- HgZn3SSe3 (Cm): PBEsol enthalpy of formation -0.56 eV atom⁻¹